{"compound": "Ba4SeTe3", "space_group": "Pmmm", "system": "Sb substituting for Te (site 2 of 2), 1 in 12", "method": "r2SCAN", "calculated largest spacing between adjacent energy levels near the Fermi level [eV]": 1.188, "calculated HOMO-LUMO energy gap ΔEHL [eV]": 0.282}
{"compound": "strontium rhodium indium arsenide Sr2Rh4InAs3", "space_group": "P-4m2, tetragonal", "system": "neutral Rh vacancy defect (Vac_{Rh}) (site 2 of 3), supercell size: 30 atoms", "method": "PBEsol", "electronic DOS in a window of about ±0.4 eV centered on the Fermi energy [states/eV per atom]": 0.593}
{"compound": "AgHS", "space_group": "Aem2, orthorhombic", "system": "2D sheet, 1-layer-thick film", "method": "r2SCAN+rVV10", "VBM depth below vacuum [eV]": 5.55}
{"compound": "barium strontium tin oxide Ba4SrSn3O12", "space_group": "Im-3m, cubic", "system": "neutral Sn vacancy defect (Vac_{Sn}), 40-atom cell, μi = μi(pure element)", "method": "MS1", "remark": "doubtful: it includes the strain energy of another functional's geometry", "formation enthalpy [eV]": 11.83}
{"compound": "B2 TiRu", "system": "Na atom occupying a Ti lattice site (Na_{Ti}), Na doping level: 3.7%", "method": "PBEsol", "electronic DOS in a window of about ±0.4 eV centered on the Fermi energy [states/eV per atom]": 0.299}
{"compound": "Hf2VSnS8", "space_group": "P2/m", "system": "sheet, 1 layer", "method": "rVV10", "magnetization M [μB/atom]": 0.08}
{"compound": "TlInCdGeSe4", "space_group": "I222, orthorhombic", "method": "rMS-RPBEl", "volume per atom [A^3/atom]": 28.9}
{"compound": "francium sodium aluminum chloride Fr2NaAlCl6", "space_group": "Fm-3m, cubic", "method": "PET-MAD-S 1.6 (machine-learned potential)", "remark": "without LO-TO splitting", "maximum zone-center phonon frequency (no LO-TO splitting) [1/cm]": 309}
{"compound": "ScTiIr", "space_group": "P-62m", "method": "HSE06", "calculated bandgap [eV]": 0.00}
{"compound": "TiTaCo3Cu intermetallic", "space_group": "R3m, rhombohedral", "system": "neutral Ti-on-Ta antisite defect (Ti_{Ta}), 24-atom cell, μi = μi(pure element)", "method": "PBEsol", "formation enthalpy [eV]": -0.22}
{"compound": "Sc2Hf2N3", "space_group": "C2/m", "method": "MACE-MPA-0 (machine-learned potential)", "softest optical mode frequency at q = 0 (negative if unstable) [1/cm]": 110.9}
{"compound": "beta-HgS", "system": "Pt atom occupying a Hg lattice site (Pt_{Hg}), substitution level 1/16", "method": "r2SCAN+rVV10", "energy of substitution [eV]": 1.52}
{"compound": "indium selenide In2Se", "space_group": "Cmcm, orthorhombic", "system": "(001) facet, 9.0 Å thick layer", "method": "r2SCAN", "average distance from each atom to its closest neighbor [Å]": 2.849, "film thickness measured between the outermost atomic centers [Å]": 6.459, "min. internuclear distance [Å]": 2.799}
{"compound": "potassium palladium sulfide K2PdS2", "space_group": "Cmc21, orthorhombic", "method": "r2SCAN", "me* [m_0]": 0.80}
{"compound": "UFe8Al4", "space_group": "C2/m", "system": "neutral Fe vacancy (site 1 of 2), 26-atom cell, from the pure elements", "method": "PBEsol", "remark": "doubtful", "formation enthalpy [eV]": 2.02}
{"compound": "tungsten vanadium iridium oxide WV2IrO8", "space_group": "Imm2, orthorhombic", "method": "r2SCAN", "electronic DOS in a window of about ±0.4 eV centered on the Fermi energy [states/eV per atom]": 0.228, "DOS spin polarization near EF [%]": 82.24, "maximum spin magnetic moment on a single atom [Bohr magnetons]": 1.430}
{"compound": "Zr3TiN4H4", "space_group": "I4mm, tetragonal", "method": "r2SCAN", "remark": "doubtful: the cell and its end members may not have kept one structure", "formation energy referenced to the P4/nmm phases of ZrNH and TiNH [meV per atom]": 13.08}
{"compound": "GeGaSbSe", "space_group": "P3m1, trigonal", "system": "2D sheet, 2 layers thick", "method": "MS1", "calculated direct band gap [eV]": 0.749}
{"compound": "Fe13Sn3 intermetallic", "space_group": "Pm-3m, cubic", "method": "r2SCAN", "electronic DOS in a window of about ±0.4 eV centered on the Fermi energy [states/eV per atom]": 0.581, "DOS spin polarization near EF [%]": -43.15, "maximum spin magnetic moment on a single atom [Bohr magnetons]": 2.898}
{"compound": "barium nickel oxide Ba3Ni2O6", "space_group": "I4/mmm, tetragonal", "system": "(101) facet, 11.4 Å thick layer", "method": "HSE06", "remark": "doubtful", "calculated bandgap [eV]": 0.43}
{"compound": "Cr2GaC", "space_group": "R3m", "system": "(11-20) surface, 8.5 Å film", "method": "PBEsol", "average distance from each atom to its closest neighbor [Å]": 2.059, "film thickness measured between the outermost atomic centers [Å]": 7.167, "min. internuclear distance [Å]": 1.858}
{"compound": "SiC", "space_group": "Cm", "system": "(010) surface, 5.9 Å film", "method": "WC", "calculated direct band gap [eV]": 0.348, "expt.": "bulk SiC (cubic, F-43m): smallest direct gap 6.0 eV (300 K)"}
{"compound": "K4Pd2H6BrCl", "space_group": "Imm2, orthorhombic", "method": "LDA", "remark": "doubtful: it includes the strain energy of another functional's geometry", "formation energy referenced to the Amm2 phases of K2PdH3Cl and K2PdH3Br [meV per atom]": 0.676}
{"compound": "BaPt2As2", "space_group": "I4/mmm", "system": "neutral Pt vacancy, 25-atom cell", "method": "r2SCAN", "electronic DOS in a window of about ±0.4 eV centered on the Fermi energy [states/eV per atom]": 0.395}
{"compound": "YIrAsO", "space_group": "P4/nmm", "system": "neutral N interstitial, 32-atom cell", "method": "LDA", "electronic DOS in a window of about ±0.4 eV centered on the Fermi energy [states/eV per atom]": 0.228}
{"compound": "TiPt9Pd2", "space_group": "P4/mmm", "system": "Ni substituting for Pd, 1 in 4", "method": "PBEsol", "electronic DOS in a window of about ±0.4 eV centered on the Fermi energy [states/eV per atom]": 1.147, "DOS spin polarization near EF [%]": -5.62, "M_tot per cell [Bohr magnetons]": 0.907, "maximum spin magnetic moment on a single atom [Bohr magnetons]": 0.612}
{"compound": "CoCu3Al intermetallic", "space_group": "I4mm, tetragonal", "method": "r2SCAN", "calculated bandgap [eV]": 0.00}
{"compound": "CaLa2Ag6", "space_group": "P6/mmm", "system": "(10-10) surface, 14.3 Å film", "method": "PBEsol", "electronic DOS in a window of about ±0.2 eV centered on the Fermi energy [states/eV per atom]": 0.753}
{"compound": "Ta3W2Mo intermetallic", "space_group": "P4/mmm, tetragonal", "system": "(110) facet, 9.1 Å thick layer", "method": "SCAN+rVV10", "remark": "doubtful: it includes the strain energy of another functional's geometry", "surface energy σ [J/m2]": 3.24}
{"compound": "YbPb3 intermetallic", "space_group": "Pm-3m, cubic", "system": "(111) facet, 5.6 Å thick layer", "method": "HISS+SOC", "workfunction [eV]": 3.45}
{"compound": "zirconium niobium selenide Zr3NbSe8", "space_group": "R-3m, rhombohedral", "method": "PET-OMat-S (machine-learned potential)", "remark": "doubtful: it includes the strain energy of another functional's geometry", "ΔEf [eV per atom]": -1.19}
{"compound": "rutile VO2", "space_group": "P42/mnm", "system": "(100) surface, 11.3 Å film", "method": "r2SCAN", "average distance from each atom to its closest neighbor [Å]": 1.849, "film thickness measured between the outermost atomic centers [Å]": 11.04, "min. internuclear distance [Å]": 1.739}